Calculated properties

Formula  Space group  Case  Functional  Remark  Result
Ti4TaCrB4  P3m1, No. 156  -  HSE06  -  calculated bandgap 0.00 eV
MnFe2Pb3  Cmmm, No. 65  -  PET-OMat-S (machine-learned potential)  without LO-TO splitting  ω_max(Γ) 202 cm^-1
LaRuN2  P3121, No. 152  constrained to the LaFeN2 lattice  r2SCAN  -  average DOS within approximately ±0.4 eV of the Fermi level 0.584 states/eV per atom
MoCo4Pt  F-43m, No. 216  -  PBEsol  -  average DOS within approximately ±0.2 eV of the Fermi level 1.536 states/eV per atom; spin polarisation in the vicinity of the Fermi level -56.88 %; VRH shear modulus G 128.3 GPa; modulus of elasticity (Hill average) 329.8 GPa; stiffness matrix element C11 423.2 GPa; stiffness matrix element C12 173.2 GPa
BaVMnP2  I-4m2, No. 119  -2.25% (001) biaxial strain, out-of-plane dimension fixed  r2SCAN  doubtful  average DOS within approximately ±0.2 eV of the Fermi level 0.397 states/eV per atom; spin polarisation in the vicinity of the Fermi level -34.34 %; largest local spin magnetic moment μ_spin 2.859 Bohr magnetons
LaHO2  P21/m, No. 11  constrained to the TbHO2 lattice  PBEsol  -  calculated bandgap 3.98 eV
Mg4In3Ge  P4/mmm, No. 123  -  LDA (VWN)  -  calculated bandgap 0.00 eV
PtVMoSe6  Cm, No. 8  -  rev-vdW-DF2  -  ΔE_f -0.52 eV atom⁻¹